At the rev-vdW-DF2 level, Zr3Po3I2Cl12 (P2) shows an average volume per atom of 31.9 Å^3/atom. According to r2SCAN+rVV10, LiSrP (P63/mmc) (remark: without LO-TO splitting) has a highest-frequency Γ mode without LO–TO splitting of 415 1/cm. According to r2SCAN, NaPbF3 (P63) has a bulk modulus B_0 of 27 GPa. At the HSE06 level, Cs3RhClF5 (P21/m) shows a computed min. direct gap of 4.26 eV. According to r2SCAN, La2NIBr2 (Ima2) has a net magnetic moment μ of 0.00 Bohr magnetons per atom. At the r2SCAN+rVV10 level, Tl3BS3 (P21/m) shows a net magnetic moment μ of 0.00 Bohr magnetons per atom. At the r2SCAN level, Nb2O5 (C2) shows an electron density-of-states effective mass of 2.05 mₑ, an electron effective mass in the lightest direction of 0.84 mₑ, a m*_e along the heaviest axis of 2.31 mₑ, an energy separation to the next conduction band at the CBM of 1.14 eV, a DOS effective mass m_d* for holes of 1.71 mₑ and a lowest hole effective mass in any crystal direction of 0.52 mₑ. Experiment gives Nb2O5 (phase not stated) an electron mass of 3 m_e (density-of-states). According to r2SCAN+rVV10, LaSn (Cmcm) has a computed bandgap energy of 0.00 eV. At the r2SCAN level, SrBiO2Cl (P4/mmm) shows an electronic contribution to the dielectric constant of 4.36. According to r2SCAN+D4, W2MoS6 (Cm) has an exfoliation energy of 20.1 meV/Å^2. At the HSE06 level, LuAuS2 (R-3m) shows a computed min. direct gap of 3.53 eV. At the r2SCAN level, LaAg5 (F-43m) shows a ρ of 9.17 g/cm^3, an E_coh per atom of 3.23 eV per atom and a total DOS at the Fermi energy of 0.43 per eV per atom.